Computed values

Si0.5Ge0.5(100)-(2×1) with one H per dimer atom, after taking up 3.3 HCl per nm², A = 1.23 nm² per surface cell by r2SCAN+rVV10 (remark: a rebuilt layer, which a real surface needn't reach; one random arrangement of the alloy; this method missed its lab check on level shifts) -> shift of the vacuum level from the unmodified surface, relative to the potential deep in the slab 0.44 eV
WSi2 (tungsten disilicide) (space group I4/mmm), 0.2 at.% Si-rich by RPBE + transition-state theory with r2SCAN vibrations (remark: the same calculation in r2SCAN missed its lab check on diffusion in compounds; a lower path may exist; may not be converged with the cell's size) -> Arrhenius activation energy of the c-axis mass-transport diffusion coefficient of complete formula units (not a tracer coefficient) at 300 °C 7.07 eV, lg(D∥c/(cm²/s)) for net, non-tracer transport of complete formula units, T = 100 °C -94.7, lg(D∥c/(cm²/s)) for net, non-tracer transport of complete formula units, T = 300 °C -61.4, lg(D∥c/(cm²/s)) for net, non-tracer transport of complete formula units, T = 400 °C -52.2